Simulation summary

Crystal & Space group & Functional & Computed bandgap [eV] \\
\hline
Ag$_{8}$Cd$_{4}$MnSn$_{3}$Se$_{12}$S$_{4}$ & Cm & r2SCANh & 0.00 \\
Zn$_{3}$SeS$_{2}$ & Cc & G0W0 with spin-orbit coupling & 3.26 \\